interstitial C near the interface of SiO2 on the polar faces of 4H-SiC (model 3), 4.9 Å into the amorphous SiO2 from interface 1, the Si face, (0001), of 4H-SiC against SiO2, bonded to 1 O + 1 Si at charge +2, bonded to 1 O + 2 Si at charge -1
functional: HSE06
remark: one site in one model; includes a wider rearrangement of the stack; this method missed its lab check
(0/-1) charge transition level above the VBM of 4H-SiC: 2.64 eV
0/-1 defect level measured down from the conduction-band bottom of 4H-SiC: 0.49 eV
0/-1 CTL referenced to the VBM of amorphous SiO2: 5.31 eV
E_CBM(a-SiO2) − ε(0/-1): 2.17 eV